crystal  symmetry  system  theory  remark  result
tetragonal AgIn$_4$  I4/mmm  -  MACE-MPA-0 (machine-learned potential)  -  volume 25 Å3/atom
monoclinic Hf$_3$Zr$_2$CN$_4$  C2/m  neutral missing Hf atom (VHf) (site 1 of 2), 30-site supercell, all Δμ = 0 relative to the elemental phases  MACE-MPA-0 (machine-learned potential)  -  energy of formation 2.8 eV
ilmenite-type zinc metagermanate  R-3  substitutional As impurity at the Ge site (AsGe), 1 out of 8  r²SCAN+rVV10  -  substitutional energy 3.4 eV
tetragonal Ca$_3$ZrPd$_4$(110) surface  P4/mmm  slab thickness = 12.0 Å  DFT (r2SCAN)  -  γ$_{surf}$ 0.9 J/m^2
tetragonal Ti$_6$MoFe  I4/mmm  -  DFT (r2SCAN)  -  lattice parameter a 4.358 angstrom; unit-cell parameter c 13.29 angstrom
In2Al3N5  C2  neutral N vacancy (next to 2 Al), 30-atom cell, from the pure elements  DFT (PBEsol)  -  energy of formation 3.4 eV
Ti3FeRh2  P4/mmm  (110) surface, 8.2 Å film  DFT (r2SCAN)  -  D(E) averaged from about 0.2 eV below to about 0.2 eV above E$_F$ 0.777 states/eV per atom
triclinic In$_2$SiS$_2$Se  P-1  -  rVV10  -  volume 27 Å3/atom
orthorhombic Co$_3$PdPtNi$_3$  Fmmm  -  DFT (r2SCAN)  -  volume 12 Å3/atom
monoclinic ordered Cs$_{0.5}$Rb$_{0.5}$Na$_2$Ag$_3$P$_2$  P2/m  -  MS-PBEl  -  calculated band gap E$_g$ 0.7 eV
tetragonal Mg$_2$Pd$_9$In  P4/mmm  -  r²SCAN+D3(BJ)  -  D(E) averaged from about 0.4 eV below to about 0.4 eV above E$_F$ 0.783 states/eV per atom
rhombohedral ordered In$_{0.75}$Ga$_{0.25}$As$_{0.25}$Sb$_{0.75}$  R3m  substitutional Cd impurity at the In site (CdIn) (next to 3 As and 1 Sb), 1 out of 12  DFT (PBEsol)  -  substitutional energy 0.4 eV
rhombohedral Ru$_3$Sn$_2$S$_2$  R-3m  neutral missing Sn atom (VSn) (6-fold site), 28-site supercell, all Δμ = 0 relative to the elemental phases  r²SCAN+SOC  doubtful: it includes the strain energy of another functional's geometry  energy of formation 3.0 eV
monoclinic ordered Cd$_{0.75}$Zn$_{0.25}$Se$_{0.5}$Te$_{0.5}$  Pm  -  DFT (r2SCAN)  -  calculated largest E$_g$ near the Fermi energy 0.962 eV; calculated ε(lowest unoccupied) − ε(highest occupied) 0.962 eV
rhombohedral Zr$_2$Mo$_2$C$_3$  R3m  neutral Zr self-interstitial ($\mathrm{Zr_{i}}$), 28-site supercell, all Δμ = 0 relative to the elemental phases  hybrid DFT (HSE06)  doubtful: it includes the strain energy of another functional's geometry  energy of formation 3.4 eV
trigonal Co$_3$Pd$_2$  P3m1  substitutional Fe impurity at the Co site (FeCo) (site 6 of 6), Fe doping level: 16.7%  DFT (PBEsol)  -  lattice parameter a 2.621 angstrom; unit-cell parameter c 20.83 angstrom; average distance from the dopant site to its 12 nearest neighbors 2.627 angstrom; per-atom volume change ΔV/V$_0$ 0.712 %
Au3Al2  Pnma  (100) surface, 17.9 Å film  r²SCAN+D4  -  γ$_{surf}$ 1.5 J/m^2
Zr6C3O2  C2/m  (110) surface, 4.7 Å film  hybrid DFT (HSE06)  doubtful: it includes the strain energy of another functional's geometry  γ$_{surf}$ 2.5 J/m^2
orthorhombic ordered PbS$_{0.75}$Se$_{0.25}$  Cmmm  -  SG4  -  calculated largest E$_g$ near the Fermi energy 0.243 eV; calculated ε(lowest unoccupied) − ε(highest occupied) 0.243 eV
tetragonal Ag$_4$SnSb(110) surface  P4/mmm  slab thickness = 5.2 Å  DFT (r2SCAN)  doubtful: the average over energy may be far from the value at the Fermi level itself, and can even change the other way  D(E) averaged from about 0.2 eV below to about 0.2 eV above E$_F$ 0.422 states/eV per atom
orthorhombic Pt$_3$Ni$_4$  Immm  -  BEEF-vdW  -  D(E) averaged from about 0.2 eV below to about 0.2 eV above E$_F$ 1.358 states/eV per atom; degree of spin polarisation around E$_F$ -65.09 %; maximum spin magnetic moment on a single atom 0.736 μ_B
monoclinic InGa$_3$Al$_2$P$_6$(100) surface  C2  slab thickness = 5.9 Å  r²SCAN+D3(BJ)-ATM  -  calculated band gap E$_g$ 0.8 eV
rhombohedral PtAg(10-11) surface  R-3m  slab thickness = 7.2 Å  MS-PBEl  -  vacuum work function 4.8 eV
AuZn  P213  (001) surface, 7.5 Å film  hybrid DFT (HSE06)  doubtful: it includes the strain energy of another functional's geometry  γ$_{surf}$ 0.8 J/m^2